First-principles data

N_i^0 in In2GaAl3N6 (space group Pm, #6) (24-atom supercell, referenced to the pure elements) was studied in PBEsol+D3 (remark: doubtful: it includes the strain energy of another functional's geometry), where its formation enthalpy equals 3.13 eV.
A (110) surface slab of TiNiCuAl (~8 Å thick) was studied in PBEsol, where its electronic DOS in a window of about ±0.2 eV centered on the Fermi energy equals 0.708 states/eV per atom.
Within HISS, the Rh2O3(II)-type Ga2O3 (100) surface (film 11.0 angstroms in thickness) is found to have a computed energy gap of 5.06 eV. Measurements on bulk Ga2O3 (β, C2/m) find an optical gap of 4.7 eV (single crystal, (100) face, UV transmission).
Within r²SCAN, the Y2Au2Pb (100) surface (space group P42/mnm, #136) (film 11.9 angstroms in thickness) is found to have an E_surf of 1.19 J/m².
Pt_Pd (site 1 of 4) in Ca2Pd9Bi (space group P4/mmm, #123) (substituted fraction x = 1/18) was studied in PET-OMat-S (machine-learned potential), where its substitutional energy equals 0.25 eV.
Cu_Zn in LaAu4ZnAl2 (space group R-3m, #166) (substituted fraction x = 1/4) was studied in HSE06, where its substitutional energy equals 0.12 eV.
Ag_Pd (site 1 of 3) in Ca2Pd4ZnGe3 (space group P-4m2, #115) (substituted fraction x = 1/16) was studied in PET-OMAD-S (machine-learned potential), where its substitutional energy equals 1.10 eV.
The (001) surface of SrPd4Si2 (space group P42/mnm) (3.8 Å film) was studied in PBEsol, where its E_surf equals 1.47 J/m².
The (001) surface of Gd2SCl4 (space group C2/c) (10.3 Å film) was studied in HSE06, where its magnetization M equals 2.00 μB per atom.
Within PET-MAD-S 1.6+D3(BJ) (machine-learned potential), a 2D sheet of ordered Sn0.75Ge0.25S0.25Se1.75 (space group Cm, #8) (1 monolayer) is found to have a cleavage energy of 0.31 J/m².
Within PET-OMat-S (machine-learned potential), the ThIrSi3 (100) surface (space group I4mm, #107) (film 6.4 angstroms in thickness) is found to have an E_surf of 1.30 J/m².
the FeCo3Pd2 (10-10) surface (space group P-3m1, #164) (film 9.0 angstroms in thickness) was studied in HSEsol, where its electronic DOS in a window of about ±0.2 eV centered on the Fermi energy equals 0.290 states/eV per atom, its degree of spin polarisation around E_F equals -17.80 % and its max. atomic spin moment m_s equals 3.198 μB.
Y_W in D019 WIr3 (substituted fraction x = 1/6) was studied in HSE06, where its substitutional energy equals -0.87 eV.
the NiAs-type BaO (10-10) surface (film 13.0 angstroms in thickness) was studied in HSE06, where its E_surf equals 0.62 J/m².
Ni_Pb in rock-salt PbSe (substituted fraction x = 1/16) was studied in PBE0-1/3, where its computed largest spacing between adjacent energy levels near the Fermi level equals 1.737 eV, its computed energy separation between the highest filled and lowest empty states equals 1.737 eV, its net spin magnetisation per cell equals 2 μB and its max. atomic spin moment m_s equals 1.675 μB. When undoped PbSe (Fm-3m) is measured, the band gap is 0.28 eV (300 K).
Within PBEsol, Nb_Ti in Ti3Se4 (space group P63/m, #176) (substituted fraction x = 1/12) is found to have a substitutional energy of 0.92 eV.
Within PBEsol, ordered Ba0.5Sr0.5Cd2 (space group F-43m, #216) is found to have an electronic DOS in a window of about ±0.4 eV centered on the Fermi energy of 0.671 states/eV per atom.
Within PBEsol, Pt substituting for Al (site 2 of 2) in D022 TiAl3 (space group I4/mmm) (1 in 27) is found to have a substitutional energy of -0.84 eV.
Pt substituting for Ir in IrRhCoAl3 (space group P4mm) (1 in 4) was studied in vdW-DF-cx (remark: doubtful: it includes the strain energy of another functional's geometry), where its substitutional energy equals 0.20 eV.
the CaNiSi2 (11-20) surface (space group P63/mmc, #194) (film 5.8 angstroms in thickness) was studied in HISS, where its computed energy gap equals 0.00 eV.
Within r²SCAN, C_N in P4N3Cl11 (space group R3, #146) (substituted fraction x = 1/6) is found to have a net spin magnetisation per cell of 1 μB and a max. atomic spin moment m_s of 0.403 μB.
Within PBEsol, the Zr2CrN3 (010) surface (space group Immm, #71) (film 6.7 angstroms in thickness) is found to have a magnetization M of 0.37 μB per atom.
Al_Ru^0 (next to 8 Al, 1 Ni and 5 Ru) in Ru2NiAl2 (space group I4mm, #107) (simulation box of 25 atoms) was studied in PBEsol, where its electronic DOS in a window of about ±0.4 eV centered on the Fermi energy equals 0.906 states/eV per atom.
La3SeO3 (space group R-3, #148) was studied in r²SCAN, where its cell parameter a equals 7.055 angstrom and its lattice parameter c equals 21.39 angstrom.